r²SCAN predicts that TaMoCN (space group Pmn2$_{1}$, No. 31) has a resistivity at 300 K of 46.9 μΩ cm.